Task: estimate the LAK on r2SCAN geometries result for a Zn atom (bonded to 4 O at 1.95 to 2.00 Å) in low-density a-InGaZnO4 (ρ = 5.24 g/cm³) (pristine structure from quench run 2) (remark: such values missed their lab check; a learned potential made the glass).
Answer: ⁶⁷Zn C_Q -8.9 MHz